First-principles data

We ran PBE on a neutral antimony vacancy in Ba1 Pt1 Sb1 (P-6m2, hexagonal) (24-atom supercell, referenced to the pure elements) and found that its defect formation energy is 2.63 eV.
When gallium replacing germanium in ordered WGe0.5Si1.5 (Cm, monoclinic) (with 25% gallium) is calculated with vdW-DF-cx, the near-Fermi-level density of states (DOS, window half-width ≈ 0.4 eV) is 0.205 states/eV per atom.
When the (11-20) Al3 As1 P2 surface (P3m1, trigonal) (film 7.8 angstroms in thickness) is calculated with HSE06, the calculated band gap Eg is 1.95 eV.
We ran PBEsol on the (11-20) facet of dinickel germanide (Ni2Ge) (P6_3/mmc, hexagonal) (film 4.0 angstroms in thickness) and found that its specific surface energy is 1.61 J/m^2.